First-principles data

[r2SCAN+rVV10] α-cristobalite SiO2(101) with 4.9 single silanols per nm², reaction O-SiH3* + H2O → O-SiH2(OH)* + H2 (co-reactant's ligand exchange; following O-H* + SiH3(NiPr2) → O-SiH3* + HNiPr2; the grafted Si is bonded to one O of the surface), 1.63 nm² cell: zero-point energy correction to the activation energy from the adsorbed state = -0.10 eV, zero-point correction to ETS, with the separated reactants as the zero of energy = 0.02 eV, ZPE shift of the initial-state adsorption energy (before reaction) = 0.12 eV, zero-point energy correction to the reaction energy from the separated reactants to the separated products = -0.09 eV